Simulation summary

HSE06@PBE predicts that the (11-20) surface of ilmenite-type lithium metaarsenate (9.6 Å thick film) has an EA of 4.04 eV. GGA-PBE predicts that the (101) surface of tetragonal NaGaSe<sub>2</sub> in I4/mcm (4.9 Å thick film) has an EA of 2.54 eV. RPBE gives a (010) film of InAl2P3 (about 12 Å thick ({110} on the underlying cubic axes)) an EA of 4.44 eV. GGA-PBEsol predicts that the (10-10) surface of trigonal In<sub>6</sub>As<sub>3</sub>SbP<sub>2</sub> in P31m (19.3 Å thick film) has an EA of 4.34 eV. GGA-PBE predicts that the (010) surface of Cd4SeTe3 in Cm (11.5 Å film) has an EA of 4.13 eV. r²SCAN gives the (010) surface of monoclinic ZrVSe<sub>4</sub> in Pc (6.3 Å thick film) an EA of 5.54 eV. HSE06@PBE predicts that the (0001) surface of hexagonal diamond silicon in P6<sub>3</sub>/mmc (15.8 Å layer with hydrogen surface passivation) has an EA of 3.58 eV. HSE06@PBE gives the (010) surface of monoclinic Ga<sub>3</sub>AlN<sub>4</sub> in Cm (4.7 Å thick film) an EA of 3.72 eV. GGA-PBE predicts that the (11-20) surface of wurtzite zinc sulphide in P6<sub>3</sub>mc (5.8 Å thick film) has an EA of 3.52 eV. Experimentally, ZnS (phase not stated) has an electron affinity of 3.9 eV (300 K). GGA-PBE gives the (110) surface of MgCd2ZnS2O2 in Amm2 (8.7 Å film) an EA of 4.35 eV. GGA-PBEsol gives the (11-20) surface of Si2CGe in P3m1 (3.4 Å film) an EA of 4.31 eV. r²SCAN predicts that a 2D sheet of Hf<sub>2</sub>ZrS<sub>6</sub> has an EA of 5.17 eV. r²SCAN predicts that the (001) surface of scheelite-type silver perrhenate (14.5 Å thick film) has an EA of 4.90 eV. GGA-PBE gives the (10-10) surface of trigonal Cd<sub>3</sub>Zn<sub>3</sub>TeS<sub>2</sub>Se<sub>3</sub> in P31m (12.6 Å thick film) an EA of 4.17 eV. GGA-PBE predicts that the (110) surface of zinc-blende GaAs in F-43m (12.2 Å film) has an EA of 4.04 eV. When it is measured, the electron affinity is 4.07 eV (single crystal, (110) face, photoelectric threshold minus gap). optB88-vdW predicts that the (110) surface of cubic potassium antimonide in Fm-3m (8.7 Å thick film) has an EA of 1.96 eV. When K3Sb (cubic, Fm-3m) is measured, the electron affinity is 0.9 eV (p-type photocathode).